With TM, we obtain for BiPO4(100) (Cmcm, no. 63) (10.5 Å slab) an electron affinity (EA) of 3.92 eV.
Calculations on Sc6PtSe2(10-10) (P-62m, no. 189) (19.4 Å slab) with optB88-vdW yield a density of states N(E) averaged over approximately E_F ± 0.2 eV of 1.163 states/eV per atom.
With DFT (r2SCAN), we obtain for ordered In0.5Al0.5Se(001) (C2/c, no. 15) (22.1 Å slab) an ionization energy of 4.86 eV.
With evGW@r2SCAN, we obtain for an arsenic substitutional on phosphorus in CaCo2P2 (P3221, no. 154) (dopant: As, 16.7%) (remark: doubtful) a calculated widest band gap in the vicinity of the Fermi level of 0.540 eV and a calculated E_LUMO − E_HOMO of 0.540 eV.
Calculations on Ir substituting for Co in ZrTaCo4 (F-43m) (1 in 16) with DFT (r2SCAN) yield a density of states N(E) averaged over approximately E_F ± 0.4 eV of 1.035 states/eV per atom, a spin polarisation near the Fermi level of -0.37 %, a total spin moment m_s of the cell of 19.77 μB and a largest on-site spin moment of 1.507 μB.
Calculations on FrRbO4 (C2/m, no. 12) with DFT (PBEsol) yield an atomic volume of 20.9 Å3/atom.
Calculations on Mg2Ga5 (I4/mmm, no. 139) with DFT (PBEsol) yield a density of states N(E) averaged over approximately E_F ± 0.4 eV of 0.268 states/eV per atom.
With DFT (r2SCAN), we obtain for chalcopyrite AgGaS2(110) (I-42d, no. 122) (12.0 Å slab) an ionization energy of 6.18 eV.
With PBEsol+SOC, we obtain for YbFeGe(010) (C2/m, no. 12) (4.1 Å slab) (remark: 4f moments left out) a density of states N(E) averaged over approximately E_F ± 0.2 eV of 1.187 states/eV per atom, a largest on-site spin moment of 1.759 μB and a largest single-atom μ_orb (magnitude) of 0.076 μB.
With r2SCAN+SOC, we obtain for a scandium substitutional on calcium in Ca2Pt3CuGa4 (P-4m2, no. 115) (substitution level 1/8) a density of states N(E) averaged over approximately E_F ± 0.4 eV of 0.465 states/eV per atom.
Calculations on a neutral Te interstitial in Cd5STe4 (I-4m2) (30-atom cell) with DFT (r2SCAN) yield a calculated widest band gap in the vicinity of the Fermi level of 0.805 eV and a calculated E_LUMO − E_HOMO of 0.805 eV.
With hybrid DFT (HSE06), we obtain for RbTlIn2ICl3 (Pm, no. 6) a directional harmonic mean hole mass ⟨1/m_h*⟩⁻¹ of 0.598 m_e, an isotropic shear modulus μ (Hill approximation) of 3.09 GPa, a Young's modulus (Voigt–Reuss–Hill average) of 8.30 GPa, a maximum zone-centre vibrational frequency of the computational cell of 136.6 1/cm, a Poisson's ratio (Voigt–Reuss–Hill average) of 0.343 and a longitudinal wave velocity of the polycrystalline aggregate of 1.796 km s⁻¹.